Computed values

a free-standing (011) film of 8 cation layers cut from polar orthorhombic (Pca21) HfO2, polar axis c, with 1 × (NH2⁻ added on the positive face and H⁺ added on the negative face) per 37 Å² cell / r²SCAN on r²SCAN+rVV10 geometries (remark: not checked against measurements; sensitive to the arrangement of H) / vacuum level step across the film (positive-polarization side minus negative-polarization side) 0.98 eV
unsupported 3-cation-layer (111) slab cleaved from ferroelectric o-ZrO2 (Pca21), P ∥ c, 4 H2O(ads) per face, 46 Å² cell / LDA on r²SCAN+rVV10 geometries (remark: not checked against measurements; some molecules are loosely bound and turn easily; sensitive to the arrangement of H) / vacuum level step across the film (positive-polarization side minus negative-polarization side) -0.43 eV
unsupported 8-cation-layer (001) slab cleaved from ferroelectric o-Hf0.5Zr0.5O2 (Pca21), slab with 2 H2O taken up per side in a 26 Å² cell, c as the polar axis, Hf planes alternating with Zr planes, positive/negative faces defined as cut / r²SCAN on r²SCAN+rVV10 geometries (remark: not checked against measurements; the film left that phase as it relaxed, and what it became depends on the search; sensitive to the arrangement of H) / vacuum level step across the film (positive-polarization side minus negative-polarization side) 0.00 eV